Q: What does GGA-PBEsol give for AlZn4Cu4 (1 1 0) (space group No. 139) (11.0 Å film)?
A: The E_surf is 1.49 J m⁻².

Q: What does CHGNet 0.3.0 (machine-learned potential) give for Mg2SeTe (11-20) (space group No. 166) (10.0 Å film)?
A: The E_surf is 0.29 J m⁻².

Task: estimate the r²SCAN result for InZnN (space group No. 129).
Answer: D(E) averaged from about 0.4 eV below to about 0.4 eV above E_F 0.316 states/eV per atom

Q: What does HSE give for the (110) surface of RbScO2 (space group I-42d) (8.4 Å film)?
A: The theoretical direct gap E_g,dir is 3.884 eV.

Q: What does HSE give for TiZr2N (1 0 0) (space group No. 71) (8.2 Å film)?
A: The D(E) averaged from about 0.2 eV below to about 0.2 eV above E_F is 0.698 states/eV per atom.

Q: What does rev-vdW-DF2 give for PtSnZrSe5S (space group No. 8)?
A: The hole effective mass (harmonic mean over directions) is 0.319 m₀ and the mixing energy relative to ZrSnPtS6 and ZrSnPtSe6 in the Cm structure is 0.501 meV/atom.

Q: What does GW (G0W0 from r2SCAN) give for InZn2AgS4 (space group No. 121)?
A: The theoretical largest gap near E_F is 2.002 eV and the theoretical energy of the lowest unoccupied state relative to the highest occupied state is 2.002 eV.
In experiments on Ag0.5In0.5ZnS2 (alloy), the optical gap is 1.95 eV (solid solution of ZnS and AgInS2).

Q: What does r2SCAN+rVV10 give for MnCr5Ta6 (0 0 1) (space group No. 71) (13.0 Å film)?
A: The D(E) averaged from about 0.2 eV below to about 0.2 eV above E_F is 1.010 states/eV per atom.

Task: estimate the r2SCAN+rVV10 result for TiNi (1 0 0) (space group No. 62) (10.2 Å film).
Answer: E_surf 2.61 J m⁻²

Q: What does optPBE-vdW give for cubic trivanadium silicide?
A: The D(E) averaged from about 0.4 eV below to about 0.4 eV above E_F is 1.300 states/eV per atom.

Q: What does HSE give for the neutral La vacancy (V_La) in Sc2YLaO6 (space group No. 31) (40-atom cell)?
A: The theoretical largest gap near E_F is 4.092 eV, the theoretical energy of the lowest unoccupied state relative to the highest occupied state is 1.589 eV, the net μ_spin per cell is 3 μ_B and the largest local spin magnetic moment μ_spin is 0.797 μ_B.

Task: estimate the GGA-PBEsol result for AlGaBaTe4 (1 0 0) (space group No. 125) (16.8 Å film).
Answer: theoretical E_g 1.13 eV

Q: What does r2SCAN+SOC give for a neutral Mg vacancy in SrMg2Sn4 (space group P-1) (28-atom cell)?
A: The D(E) averaged from about 0.4 eV below to about 0.4 eV above E_F is 0.339 states/eV per atom.

Task: estimate the GGA-PBEsol result for Pb-site Ga (Ga_Pb) in Pb4CaS5 (space group No. 87) (1 in 12).
Answer: theoretical largest gap near E_F 0.337 eV and theoretical energy of the lowest unoccupied state relative to the highest occupied state 0.000 eV

Task: estimate the rev-vdW-DF2 result for a sheet of tetragonal H4NBr (2 layers).
Answer: hole effective mass (harmonic mean over directions) 7.057 m₀

Task: estimate the PBEsol+D3(BJ) result for Sb-site Se (Se_Sb) (site 2 of 3) in In5As2Sb3 (space group No. 8) (1 in 9).
Answer: theoretical energy of the lowest unoccupied state relative to the highest occupied state 0.000 eV

Task: estimate the HSE result for VTiO4 (1 0 0) (space group No. 51) (5.7 Å film) (remark: doubtful).
Answer: theoretical E_g 1.34 eV

Task: estimate the vdW-DF3-opt2 result for RhTi7 (1 0 0) (space group No. 71) (6.1 Å film).
Answer: work function Φ 3.76 eV

Task: estimate the GGA-PBEsol result for Mg2CaP2O8 (10-11) (space group No. 147) (3.8 Å film).
Answer: ionisation energy 7.19 eV

Q: What does rev-vdW-DF2 give for the neutral Si vacancy (V_Si) (site 3 of 5) in MoW4Ge5Si5 (space group No. 8) (30-atom cell, from the pure elements) (remark: doubtful: it includes the strain energy of another functional's geometry)?
A: The E_form is 1.77 eV.

Q: What does HSE give for a (100) film of Bi2AuSr (about 7 Å thick (on the ordered crystal's own axes), with Ca for the outermost Sr)?
A: The theoretical E_g is 0.00 eV.

Q: What does r²SCAN give for Mn3Nb2Ta (1 1 0) (space group No. 123) (6.4 Å film)?
A: The mean nearest-neighbour distance is 2.618 angstrom, the film thickness (nucleus to nucleus) is 4.730 angstrom and the shortest interatomic distance d_min is 2.589 angstrom.

Q: What does HSE give for the neutral Zn vacancy (V_Zn) (next to 4 Ag and 8 Zn) in AlZn5Ag2 (space group No. 139) (32-atom cell)?
A: The D(E) averaged from about 0.4 eV below to about 0.4 eV above E_F is 0.252 states/eV per atom.

Q: What does r²SCAN give for BaCu2Si (space group Pmmn)?
A: The formation energy is -0.29 eV/atom.

Task: estimate the PBEsol+DMFT result for Zn4FeSc5 (1 1 0) (space group No. 123) (6.8 Å film).
Answer: largest persistent d-electron local moment in the paramagnet 0.803 μ_B, largest instantaneous d-electron local moment 1.894 μ_B and m*/m_band 1.175

Q: What does HSE give for Os2B3 (10-10) (space group No. 194) (5.1 Å film) (remark: doubtful)?
A: The D(E) averaged from about 0.2 eV below to about 0.2 eV above E_F is 0.277 states/eV per atom.

Task: estimate the vdW-DF3-opt1 result for the (101) surface of HfV2Ga4 (space group I4/mmm) (4.0 Å film) (remark: doubtful: it includes the strain energy of another functional's geometry).
Answer: E_surf 1.64 J m⁻²

Task: estimate the GGA-PBEsol result for the neutral Si vacancy (V_Si) in cubic barium disilicide (48-atom cell, Ba-rich).
Answer: E_form 0.41 eV

Q: What does mTASK give for the neutral Ir vacancy (V_Ir) in Ni3IrSi4 (space group No. 146) (32-atom cell)?
A: The D(E) averaged from about 0.4 eV below to about 0.4 eV above E_F is 0.281 states/eV per atom.

Q: What does GGA-PBEsol give for V3AsN (space group Cmcm)?
A: The D(E) averaged from about 0.2 eV below to about 0.2 eV above E_F is 0.899 states/eV per atom.

Q: What does HSE give for NiPd2Sb6 (10-10) (space group No. 162) (11.4 Å film)?
A: The D(E) averaged from about 0.2 eV below to about 0.2 eV above E_F is 0.453 states/eV per atom.

Task: estimate the r²SCAN result for the neutral F vacancy (V_F) in RbClF (space group No. 139) (30-atom cell).
Answer: net μ_spin per cell 0.999 μ_B and largest local spin magnetic moment μ_spin 0.489 μ_B